HSE03 predicts that K<sub>2</sub>PtF<sub>6</sub> (No. 164) has a theoretical widest gap near the Fermi level of 4.367 eV and a theoretical gap between filled and empty levels of 4.367 eV.
MACE-MPA-0 (machine-learned potential) predicts that MgZn5GaAl3O12 (Cm) has a bulk modulus of 159 GPa.
SevenNet-l3i5 (machine-learned potential) predicts that HfTi<sub>2</sub>VO<sub>8</sub> (No. 2) has a volume of 11.1 Å³/atom.
r²SCAN gives arsenic-site phosphorus in chalcopyrite MgSiAs<sub>2</sub> (1-in-16 replacement) a lattice constant a of 5.902 Å, a lattice constant c of 10.65 Å, a mean distance from the doped site to its 4 nearest neighbours of 2.415 Å and a change in volume per atom of -0.758 %.